First-principles data

We ran r²SCAN on Hf2ZrNiSi4 [Pm] and found that its mean distance from the Zr site to its 8 nearest neighbours is 2.830 Å.